First-principles data

Ni4GeSi3 (Pm); r2SCAN meta-GGA; elastic stiffness C11: 279 GPa; elastic stiffness C12: 167 GPa; elastic stiffness C13: 102 GPa; elastic stiffness C22: 225 GPa; elastic stiffness C23: 141 GPa; elastic stiffness C33: 235 GPa
AgAu5Zn (P4/mmm); r2SCAN meta-GGA; elastic stiffness C11: 142 GPa; elastic stiffness C12: 122 GPa; elastic stiffness C13: 116 GPa; elastic stiffness C33: 130 GPa; elastic stiffness C44: 32.3 GPa; elastic stiffness C66: 13.0 GPa
Tl2CeI6 (thallium cerium iodide) (R-3); r2SCAN+rVV10; elastic stiffness C11: 19.9 GPa; elastic stiffness C12: 12.3 GPa; elastic stiffness C13: 8.4 GPa; elastic stiffness C33: 16.0 GPa; elastic stiffness C44: 5.2 GPa; elastic stiffness C14: 1.5 GPa
Ca4AsBr5 (C2/m); r2SCAN+rVV10; elastic stiffness C44: 18.0 GPa; elastic stiffness C55: 9.4 GPa; elastic stiffness C66: 15.0 GPa; elastic stiffness C15: 2.4 GPa; elastic stiffness C25: -2.1 GPa; elastic stiffness C35: -5.4 GPa